LiMn2VS4 [#121] by PBE -> largest atomic moment 3.82 μB